Calculated properties

Task: estimate the r2SCAN+rVV10 result for a surface Al atom (bonded to 8 Al, and to Pt of the adsorbate; level with the adsorbate-free surface's top heavy atom) beside reacted Pt(MeCp)Me3 (split into C3H9Pt (on Al) and C6H7 (on Al)) on bare Al(111) (coverage 0.91 per nm²) (remark: other products may be lower).
Answer: shortest Al–Al bond length 2.76 angstrom, largest bonded Al–Al distance 2.98 angstrom and interatomic distance of the Al-Pt bond (substrate to adsorbate) 2.53 angstrom